Calculated properties

DFT (r2SCAN) run on Ni9Zr2Ca [#166] finished: mean Bader charge (Ca) = 1.31 e, mean Bader charge (Zr) = 1.53 e, mean Bader charge (Ni) = -0.49 e
DFT (r2SCAN) run on HfZrRu2 [P4/mmm] finished: permittivity at 633 nm (ε1) = 5.8, permittivity at 633 nm (ε2) = 24
DFT (r2SCAN) run on Cu2GdLiP2 [#164] finished: mean Bader charge (Li) = 0.86 e, mean Bader charge (Gd) = 1.67 e, mean Bader charge (Cu) = 0.05 e, mean Bader charge (P) = -1.31 e
DFT (r2SCAN) run on ZnAu2La6 [#71] finished: volume = 31.1 Å³ per atom
r2SCAN+rVV10 run on C15H16N5O3 [#2] finished: mean Bader charge (C) = 0.37 e, mean Bader charge (H) = 0.15 e, mean Bader charge (O) = -1.23 e, mean Bader charge (N) = -0.86 e
DFT (r2SCAN) run on AuPdRh2Mg4 [#166] (remark: metallic, and in good metals electrons carry most of the heat) finished: bulk over shear modulus = 1.92, longitudinal sound speed = 4.91 km/s, transverse sound speed = 2.72 km/s, mean sound speed = 3.03 km/s, Debye temperature = 363 K, minimum lattice thermal conductivity = 0.93 W/(m K)
DFT (r2SCAN) run on Ag2Mg6La [#123] finished: width of hyperbolic range = 0.00 eV, mean interband ε2 from 800 to 2500 nm = 37
hybrid DFT (HSE06) run on CuSbAs2 [#122] finished: calculated band gap with spin-orbit coupling = 0.00 eV
DFT (r2SCAN) run on AgTi2As3O12 [#167] finished: gap slope with pressure = -28.2 meV/GPa, calculated gap slope with log volume = 3.41 eV, calculated least direct gap slope with log volume = 3.59 eV, hydrostatic bulk modulus = 121 GPa
r2SCAN+rVV10 run on Y5PtSb2 [Pnma] finished: elastic constant (C44) = 55.5 GPa, elastic constant (C55) = 31.2 GPa, elastic constant (C66) = 46.4 GPa
DFT (r2SCAN) run on Pt2La2O5 [#84] finished: field gradient Vzz (La) = 7.14 ×10²¹ V/m², field gradient's asymmetry (La) = 0.95, quadrupole coupling size (La) = 35.6 MHz, highest NQR line (La) = 6.88 MHz
DFT (r2SCAN) run on HfSc3Si8 [#25] finished: formation energy = -0.53 eV per atom